Computed values

Task: estimate the rev-vdW-DF2 result for In₂B₃N₅ (space group Fmm2) (at 1 GPa) (remark: doubtful).
Answer: directional harmonic mean hole mass ⟨1/m_h*⟩⁻¹ 1.066 mₑ